DFT results

Q: What does r2SCAN+SOC give for a neutral Sb-site vacancy in CNb2Sb [R-3m, no. 166] (28-atom cell, from the pure elements)?
A: The formation energy is 1.88 eV.

Task: estimate the r2SCAN result for a neutral La-site vacancy in Ba3La3MgSe8 [R-3m, no. 166] (30-atom cell, from the pure elements).
Answer: formation energy 5.17 eV

Task: estimate the HSE06 result for a neutral Y-site vacancy (14-fold site) in In3O2Y9 [P-3m1, no. 164] (28-atom cell, from the pure elements) (remark: doubtful: it includes the strain energy of another functional's geometry).
Answer: formation energy 0.86 eV

Task: estimate the PBEsol result for the neutral O interstitial in C2HfN2Ti3 [R-3m, no. 166] (32-atom cell, from the pure elements).
Answer: formation energy 1.96 eV